First-principles data

ordered In0.75Ga0.25Te0.5Se0.5 in P3m1, No. 156, +1.5% biaxial strain in (0001), no Poisson relaxation by HSE → calculated Eg 0.65 eV
Pb3CGe2 in I-4m2, No. 119 by PET-OMAD-S (machine-learned potential) → elastic stiffness coefficient c44 22.54 GPa
Mo2WS6 in P3m1, No. 156, [11-20] axis strained uniaxially by -2% by PBE+D3(BJ) → average transverse strain 0.421 %
ordered TiMoS1.5Se2.5 in P3m1, No. 156 by GFN1-xTB (tight binding) (remark: doubtful: it relaxed to a cell whose proportions differ from the given one's by over 8%) → atomic volume 18.9 A^3/atom